Computed values

CuZnSn₂O₆ [R3] by r²SCAN => heat of formation -1.48 eV per atom
K₂MgBrClI₂ [Immm] by r²SCAN+D4 => heat of formation -1.93 eV per atom